{"formula": "BeAu2SiS4", "sg": "I-4", "xc": "DFT-PBEsol", "formation energy [eV atom⁻¹]": -0.42}
{"formula": "LaPtSb", "sg": "I41md", "xc": "DFT-r2SCAN", "formation energy [eV atom⁻¹]": -1.30}
{"formula": "RuCoGaGe", "sg": "F-43m", "xc": "DFT-HSE06", "remark": "doubtful: it includes the strain energy of another functional's geometry", "formation energy [eV atom⁻¹]": -0.18}
{"formula": "V4Rh", "sg": "C2/m", "xc": "r2SCAN+rVV10", "formation energy [eV atom⁻¹]": -0.25}
{"formula": "ordered Ta1.5Nb0.5Mo", "sg": "P4/mmm", "xc": "MS-PBEl", "formation energy [eV atom⁻¹]": -0.13}
{"formula": "YScAg2", "sg": "Fm-3m", "xc": "DFT-r2SCAN", "formation energy [eV atom⁻¹]": -0.30}
{"formula": "K4IBrCl2F4", "sg": "Amm2", "xc": "SevenNet-0 (machine-learned potential)", "formation energy [eV atom⁻¹]": -1.89}
{"formula": "Mo4ZrN4", "sg": "I4/m", "xc": "DFT-PBEsol", "formation energy [eV atom⁻¹]": -0.64}